Computed values

CoPdAu2Sn4 (C2/m) was studied in PBEsol, where its bulk modulus equals 115 GPa.
Within PBEsol, an O substitutional on C (O<sub>C</sub>) (next to 6 V) in C<sub>3</sub>N<sub>5</sub>Nb<sub>5</sub>V<sub>3</sub> (No. 156) (11.1% O) is found to have a density of states within about 0.4 eV of the Fermi level of 0.440 states/eV per atom.
Ag<sub>2</sub>LaZn (No. 166) was studied in rev-vdW-DF2, where its density of states within about 0.2 eV of the Fermi level equals 0.689 states/eV per atom and its mean Fermi velocity equals 4.912 10⁵ m/s.
A W substitutional on Nb (W<sub>Nb</sub>) (site 2 of 2) in C<sub>7</sub>Nb<sub>2</sub>Si<sub>3</sub>Ti<sub>2</sub> (No. 8) (1 in 6) was studied in r²SCAN, where its lattice constant a equals 5.584 Å, its lattice constant b equals 3.224 Å, its lattice constant c equals 19.06 Å, its mean distance from the doped site to its 4 nearest neighbours equals 2.026 Å and its change in volume per atom equals -0.566 %.
A neutral missing As atom (v<sub>As</sub>) (site 1 of 5) in As<sub>5</sub>Ga<sub>3</sub>In<sub>4</sub>P<sub>2</sub> (No. 160) (42-atom cell) was studied in HSE06, where its calculated gap between filled and empty levels equals 0.000 eV.
Within PBEsol, Ca<sub>3</sub>Co<sub>2</sub>MnP<sub>6</sub>Ru<sub>3</sub> (No. 22) is found to have a formation energy of -0.93 eV per atom.
Within mBEEF, a (001)-oriented GeMnSc surface (No. 139) (6.7 Å film) is found to have a net magnetic moment of 0.60 μB per atom.
Within rev-vdW-DF2, SiSn (Fmmm) (remark: doubtful: it includes the strain energy of another functional's geometry) is found to have a formation energy of 0.28 eV per atom.
A neutral Pd-on-Sc antisite defect (Pd<sub>Sc</sub>) in Pd<sub>2</sub>PtSc (No. 123) (32-atom cell, from the pure elements) was studied in PBEsol, where its formation energy equals 3.91 eV.
Within WC, Co<sub>7</sub>Cu<sub>4</sub>Ni (No. 156) (remark: doubtful: it includes the strain energy of another functional's geometry) is found to have a formation energy of 0.05 eV per atom.
NiPt<sub>2</sub>V (No. 22) was studied in PBEsol+DMFT, where its largest lasting moment of a d shell in the paramagnet equals 0.492 μB, its largest instantaneous moment of a d shell equals 1.938 μB and its mass enhancement of the quasiparticles equals 1.464.
Within HSE06, Ag<sub>3</sub>Au<sub>7</sub> (No. 12) is found to have a density of states within about 0.4 eV of the Fermi level of 0.226 states/eV per atom.
A (100) film of Al<sub>2</sub>Ni (about 8 Å thick ({100} on the underlying tetragonal axes)) was studied in optB88-vdW, where its work function equals 4.46 eV.
A neutral missing Si atom (v<sub>Si</sub>) (6-fold site) in Nb<sub>10</sub>Si<sub>7</sub> (No. 162) (34-atom cell) was studied in PBEsol (remark: doubtful: the average over energy may be far from the value at the Fermi level itself, and can even change the other way), where its density of states within about 0.4 eV of the Fermi level equals 0.609 states/eV per atom.
Within rVV10, HfTeSe4 (C2/m) is found to have a volume of 27.4 Å³ per atom.
Within r2SCAN+D3(BJ), a sheet of AlPSe<sub>3</sub> (No. 146) (4 layers) is found to have a mean distance to the nearest neighbour of 2.365 Å, a height between the outermost atoms of 22.29 Å and a mean spacing of the layers of 6.375 Å.
A sheet of As2S2Se was studied in r²SCAN, where its lattice constant a equals 9.654 Å, its lattice constant b equals 11.70 Å and its height between the outermost atoms equals 3.462 Å.
a (101)-oriented AlY<sub>8</sub> surface (No. 139) (8.7 Å film) was studied in AM05 (remark: doubtful: it includes the strain energy of another functional's geometry), where its surface energy equals 1.26 J/m².
A C substitutional on B (C<sub>B</sub>) in a sheet of boron monoselenide (1 in 32) was studied in HSE06 (remark: doubtful), where its electron affinity equals 2.98 eV.
Within HSE06, BrCl<sub>2</sub>Cs<sub>3</sub> (No. 164) is found to have a calculated widest gap near the Fermi level of 5.606 eV and a calculated gap between filled and empty levels of 5.606 eV.
Al<sub>3</sub>Ga<sub>5</sub>N<sub>5</sub>P<sub>3</sub> (No. 156) was studied in LDA, where its density of states within about 0.4 eV of the Fermi level equals 0.065 states/eV per atom.
Within PBEsol, a (110)-oriented CoFe<sub>7</sub> surface (No. 69) (9.9 Å film) (remark: doubtful) is found to have a work function of 5.34 eV.
An Au substitutional on Zn (Au<sub>Zn</sub>) in BaLa<sub>2</sub>O<sub>5</sub>Zn (No. 140) (1 in 4) was studied in r²SCAN, where its substitution energy equals 4.38 eV.
Fe<sub>3</sub>Mn<sub>4</sub>Ni<sub>5</sub> (No. 8) was studied in r²SCAN (remark: not the ground state), where its density of states within about 0.4 eV of the Fermi level equals 0.635 states/eV per atom, its spin polarisation near the Fermi level equals -52.91 % and its largest spin moment on one atom equals 3.707 μB.
Within r²SCAN, B<sub>2</sub>CrV (No. 38) is found to have a lattice constant a of 2.927 Å, a lattice constant b of 2.970 Å and a lattice constant c of 7.891 Å.
Within r²SCAN, Ge substituting for V in α-V2O5 (Pmmn) (1 in 8) is found to have a net spin moment of the cell of 1 μB and a largest spin moment on one atom of 0.783 μB.
Within SevenNet-0 (machine-learned potential), a neutral Pt vacancy in YbPtSb (F-43m) (24-atom cell, from the pure elements) is found to have a formation energy of 1.27 eV.
Within HSE06, the (11-20) surface of RuNi3Cu2 (P3m1) (6.3 Å film) is found to have a density of states within about 0.2 eV of the Fermi level of 0.279 states/eV per atom, a spin polarisation near the Fermi level of -4.61 % and a largest spin moment on one atom of 1.147 μB.
Sn4S5 (I4/m) was studied in PBEsol+D3(BJ), where its calculated band gap equals 0.00 eV.
A Lu substitutional on Ta (Lu<sub>Ta</sub>) in alpha-tantalum hemicarbide (1 in 18) was studied in r2SCAN+D3(BJ)-ATM, where its substitution energy equals 1.16 eV.
Sb substituting for Ge in Mn2Ge (P63/mmc) (1 in 12) was studied in BEEF-vdW, where its density of states within about 0.4 eV of the Fermi level equals 0.914 states/eV per atom, its spin polarisation near the Fermi level equals -12.10 %, its net spin moment of the cell equals 50.79 μB and its largest spin moment on one atom equals 2.404 μB.
a (100)-oriented MnSbTi surface (No. 62) (13.4 Å film) was studied in BEEF-vdW (remark: doubtful), where its density of states within about 0.2 eV of the Fermi level equals 0.617 states/eV per atom, its spin polarisation near the Fermi level equals -56.29 % and its largest spin moment on one atom equals 2.965 μB.